First-principles data

We ran r²SCAN on SnCd6O8 [Fm-3m, No. 225] and found that its calculated minimum direct energy gap is 0.570 eV.
We ran PBEsol on Mg2Cd4Se5Te [Cm, No. 8] and found that its hole effective mass m_h* harmonically averaged over directions is 0.300 m_e, its shear modulus (VRH average) is 14.05 GPa, its VRH Young's modulus is 38.39 GPa, its Γ-point frequency of the computational cell's topmost phonon branch is 288.2 cm-1, its Poisson's ratio (Voigt–Reuss–Hill average) is 0.366 and its longitudinal acoustic velocity (polycrystalline average) is 3.663 km/s.
We ran r²SCAN on ordered PdSi0.75Ge0.25 [Pm, No. 6] (remark: without LO-TO splitting) and found that its ω_max(Γ) is 366 cm-1.
When VSi4C5 [P3m1, No. 156] is calculated with HSE06, the magnetic moment per atom is 0.10 μB per atom.